DFT results

formula & symmetry & method & average phonon frequency of the Sc atoms [cm-1] & average phonon frequency of the Ir atoms [cm-1] & average phonon frequency of the Sn atoms [cm-1] \\
\hline
Ir$_{4}$Sc$_{3}$Sn & R$\bar{3}$m & DFT (r2SCAN) & 247 & 107 & 149 \\